At the DD-RSH-CAM level, interstitial Ar in Aurivillius-phase SrBi2Ta2O9 [Cmc21] shows a distance from the Ar atom to its nearest neighbour, O (charge 0) of 2.68 Å.
According to r2SCAN meta-GGA, argon at an interstitial site in rutile germanium dioxide [P42/mnm, #136] has a distance from the Ar atom to its nearest neighbour, O (charge 0) of 2.23 Å.